| Formula | Space group | Theory | Bulk modulus [GPa] |
|---|---|---|---|
| Zr4PdAu intermetallic | P4/mmm | r2SCAN meta-GGA | 128 |
| CaNiGa4 intermetallic | Cmcm | r2SCAN meta-GGA | 77 |
| Hf3ZrGe2 (hafnium zirconium germanide) | Fmm2 | r2SCAN meta-GGA | 138 |
| MnInBr3 (manganese indium bromide) | Pnma | r²SCAN+U+rVV10 | 22 |
| CuAgSn intermetallic | F-43m | r2SCAN meta-GGA | 88 |
| strontium hydride iodide | P4/nmm | r²SCAN+rVV10 | 22 |
| ZnMnSeS | R3m | r2SCAN meta-GGA | 63 |
| Ta2Mn3Ge (tantalum manganese germanide) | P63/mmc | r2SCAN meta-GGA | 180 |